First-principles data

monoclinic HfO2 (P21/c), Si on Hf's site next to Ti on Hf's site, charge -1, spin 1/2, about C1 symmetry, nucleus: Si with 4 O at 1.65 to 1.73 Å and 1 Ti at 2.83 Å, part of the defect, 2.83 Å from the atom with the most spin / DD-PBE0 on HSE06 geometries / ∫(ρ↑ − ρ↓) dV over the atom's Voronoi cell 0.001 electrons
4H-SiC, Ta interstitial, 4H polytype, charge +2, spin 1/2, about Cs symmetry, nucleus: C with 4 Si at 1.88 to 1.89 Å, 4.61 Å from the atom with the most spin, mean of 2 alike / r2SCAN on HSE06 geometries / ∫(ρ↑ − ρ↓) dV over the atom's Voronoi cell 0.008 electrons
HfZrO4 (Pc), Sc on Hf's site, polar orthorhombic phase, Hf and Zr in alternate (001) planes, charge 0, spin 1/2, about C1 symmetry, nucleus: Sc with 7 O at 2.11 to 2.32 Å, part of the defect, 2.16 Å from the atom with the most spin / PBEsol on HSE06 geometries (remark: a lower, rearranged state exists) / ∫(ρ↑ − ρ↓) dV over the atom's Voronoi cell -0.010 electrons
bixbyite In<sub>2</sub>O<sub>3</sub> (No. 206), In-site vanadium, charge +1, spin 1/2, on the In site with 6 O at a mean 2.19 Å, about C2 symmetry, nucleus: In with 6 O at 2.13 to 2.26 Å, 3.35 Å from the atom with the most spin, mean of 2 alike / DD-PBE0 on HSE06 geometries / ∫(ρ↑ − ρ↓) dV over the atom's Voronoi cell 0.005 electrons
α-quartz SiO<sub>2</sub> (No. 154), Si-site Al neighboring the Li interstitial, charge +1, spin 1/2, about C1 symmetry, nucleus: Si with 4 O at 1.59 to 1.69 Å, 1.69 Å from the atom with the most spin / hybrid DFT (HSE06) (remark: HSE06, which gave the structure, may spread the hole too far) / ∫(ρ↑ − ρ↓) dV over the atom's Voronoi cell -0.015 electrons / integrated s spin density inside the atomic PAW sphere -0.004 electrons / net p-electron spin within the atom's projector augmented-wave sphere -0.010 electrons / d-projected spin magnetization within the atom's PAW sphere -0.005 electrons
theta-Al<sub>2</sub>O<sub>3</sub>, O-site F neighboring Al-site Hf, charge -1, spin 1/2, on the O site with 3 Al at a mean 1.83 Å and the Al site with 6 O at a mean 1.93 Å, about C1 symmetry, nucleus: F with 2 Al at 1.88 to 1.93 Å and 1 Hf at 2.20 Å, part of the defect, 2.2 Å from the atom with the most spin / r2SCAN on HSE06 geometries / ∫(ρ↑ − ρ↓) dV over the atom's Voronoi cell 0.053 electrons
cubic Y2O3 (Ia-3), Ca on Y's site next to Ge on Y's site, charge +1, spin 1/2, on the Y site with 6 O at a mean 2.28 Å and the Y site with 6 O at a mean 2.28 Å, about C1 symmetry, nucleus: Y with 6 O at 2.20 to 2.46 Å, 2.23 Å from the atom with the most spin / DD-PBE0 on HSE06 geometries / ∫(ρ↑ − ρ↓) dV over the atom's Voronoi cell -0.012 electrons
rutile SnO2 (P42/mnm), Pd on Sn's site, charge -1, spin 1/2, about C2h symmetry, nucleus: Pd with 6 O at 2.03 to 2.19 Å, part of the defect and with the most spin / hybrid DFT (HSE06) / ∫(ρ↑ − ρ↓) dV over the atom's Voronoi cell 0.654 electrons / net p-electron spin within the atom's projector augmented-wave sphere -0.003 electrons / d-projected spin magnetization within the atom's PAW sphere 0.655 electrons
beta-Ga2O3 (C2/m), Li on Ga's site, charge +1, spin 3/2, on the Ga site with 4 O at a mean 1.84 Å, about Cs symmetry, nucleus: Ga with 6 O at 1.93 to 2.06 Å, 4.39 Å from the atom with the most spin, mean of 2 alike / r2SCAN on HSE06 geometries (remark: the ground state is unsure) / ∫(ρ↑ − ρ↓) dV over the atom's Voronoi cell -0.007 electrons
InP, In on the P site, charge +2, spin 1, about C3v symmetry, nucleus: P with 4 In at 2.52 to 2.57 Å, 4.3 Å from the atom with the most spin, mean of 6 alike / PBEsol on HSE06 geometries (remark: the ground state is unsure) / ∫(ρ↑ − ρ↓) dV over the atom's Voronoi cell 0.062 electrons
β-Si3N4 (P63/m), Si on N's site next to Ti on Si's site, charge +3, spin 1, on the N site with 3 Si at a mean 1.74 Å, about Cs symmetry, nucleus: Si with 4 N at 1.70 to 1.76 Å, 2.8 Å from the atom with the most spin / r2SCAN on HSE06 geometries / ∫(ρ↑ − ρ↓) dV over the atom's Voronoi cell 0.009 electrons
A-La<sub>2</sub>O<sub>3</sub>, La-site Al neighboring the O vacancy, charge +1, spin 1/2, on the O site with 6 La at a mean 2.73 Å, about Cs symmetry, nucleus: La with 7 O at 2.38 to 2.70 Å, 6.15 Å from the atom with the most spin / hybrid DFT (HSE06) / ∫(ρ↑ − ρ↓) dV over the atom's Voronoi cell 0.001 electrons
HfSiO4 (I41/amd), Si on Hf's site next to Si on Hf's site, charge +2, spin 1, about C1 symmetry, nucleus: Hf with 8 O at 2.08 to 2.33 Å, 4.01 Å from the atom with the most spin / PBEsol on HSE06 geometries / ∫(ρ↑ − ρ↓) dV over the atom's Voronoi cell -0.009 electrons
GaN, Ga-site Ag, charge 0, spin 1, about Cs symmetry, nucleus: Ag with 4 N at 2.13 to 2.18 Å, part of the defect, 2.18 Å from the atom with the most spin / DD-PBE0 on HSE06 geometries / ∫(ρ↑ − ρ↓) dV over the atom's Voronoi cell 0.460 electrons
Si, substitutional Sn neighboring the Cu interstitial, charge 0, spin 1/2, about C2v symmetry, nucleus: Si with 4 Si at 2.36 Å, 4.71 Å from the atom with the most spin, mean of 2 alike / r2SCAN on HSE06 geometries (remark: probably depends on the cell's size) / ∫(ρ↑ − ρ↓) dV over the atom's Voronoi cell 0.004 electrons
ZrSiO<sub>4</sub> (No. 141), Zr-site La neighboring Zr-site Y, charge 0, spin 1, about C1 symmetry, nucleus: Y with 8 O at 2.20 to 2.62 Å, part of the defect, 6.04 Å from the atom with the most spin / DD-PBE0 on HSE06 geometries (remark: the defect's images may have set the spin's place) / ∫(ρ↑ − ρ↓) dV over the atom's Voronoi cell -0.004 electrons